Computed values

rutile hafnia(100) surface, 9.7 Å film | HSE06@PBE | valence band maximum below the vacuum level 8.98 eV
MoReS3Se (P3m1), As substituting for Se, 1 in 4 | PBE+D3(BJ) (remark: doubtful: the cells may differ in a second way, such as a distortion that only some of them made, so their differences needn't come from the stated change) | length of lattice vector a 3.142 Å | lattice parameter c 12.30 Å | mean dopant–neighbour distance over the 3 closest atoms 2.591 Å | per-atom volume change ΔV/V0 -0.046 %
Sc3Al, (111) slab, about 10 Å thick, with Mg for the outermost Sc | GGA-PBEsol | workfunction 3.97 eV
FeCo, (110) slab, about 8 Å thick, with Ni for the outermost Co | GGA-PBE | mean density of states in a window of roughly ±0.2 eV centred on EF 0.902 states/eV per atom | spin polarisation in the vicinity of the Fermi level -69.38 % | maximum site-projected spin moment 2.954 μB
PtNiAl3 (P3m1, No. 156) | MACE-MPA-0 (machine-learned potential) | E_form -0.79 eV atom⁻¹
TiGeSi(110) surface (F222, No. 22), 4.3 Å film | GGA-PBE | average nearest-neighbour interatomic distance 2.517 Å | z_max − z_min of the slab's atomic positions 3.292 Å | shortest interatomic distance 2.503 Å
Sr2ZrTiO6 (I4/m, No. 87), neutral Zr vacancy, 40-atom cell | r²SCAN | total spin magnetic moment of the cell 4 μB | maximum site-projected spin moment 0.632 μB
Sc2Nb2AuAg(010) surface (Cm, No. 8), 6.1 Å film | GGA-PBE | mean density of states in a window of roughly ±0.2 eV centred on EF 0.895 states/eV per atom